First-principles data

BaMg(CO3)2 (R-3c) | DFT-PBE | calculated density 3.68 g/cc | decomposition energy ΔE<sub>d</sub> (compound minus competing phases) 2 meV per atom | energy of cohesion 5.94 eV per atom [experimental value: BaMg(CO3)2 (norsethite, R32): density 3.838 g/cm³ (powder, X-ray density)]
YBi<sub>2</sub>O<sub>4</sub>Cl (P4/mmm) | DFT-HSE06 | theoretical minimum direct band gap 2.74 eV
sodium copper telluride (NaCu<sub>3</sub>Te<sub>2</sub>) (R-3m) | DFT-r2SCAN | calculated density 6.29 g/cc | decomposition energy ΔE<sub>d</sub> (compound minus competing phases) 59 meV per atom | energy of cohesion 3.17 eV per atom
Nowotny phase Mo<sub>5</sub>Si<sub>3</sub>C | DFT-r2SCAN | E<sub>f</sub> -0.32 eV per atom